DFT results

BaB2PbO6 (space group R-3) (under biaxial strain of +2% in the (10-10) plane) was studied in PBEsol, where its average volume per atom equals 13.9 Å³/atom. Sc2CdSi2 (space group P4/mbm) was studied in PET-OMAD-S (machine-learned potential), where its average volume per atom equals 18.0 Å³/atom. Cu2CdGeSe3Te (space group Cm) (uniaxial strain ε = +1% along [010]) was studied in MACE-MPA-0 (machine-learned potential), where its average volume per atom equals 25.4 Å³/atom. Sn2Sb2Te4Se (space group Cm) was studied in PBEsol+D3(BJ), where its average volume per atom equals 29.7 Å³/atom. Within r2SCAN, InGa2PSb2 (space group P3m1) (at a pressure of 6 GPa) is found to have an average volume per atom of 25.5 Å³/atom. Ge4Si3C (space group P3m1) was studied in HSE06, where its average volume per atom equals 19.0 Å³/atom. PtNiCuAl3 (space group P3m1) (uniaxial strain ε = -2.4% along [1-100]) was studied in PBEsol, where its average volume per atom equals 12.9 Å³/atom. Within r2SCAN+rVV10, AsAt3 (space group R-3) (at a pressure of 1.5 GPa) is found to have an average volume per atom of 36.9 Å³/atom.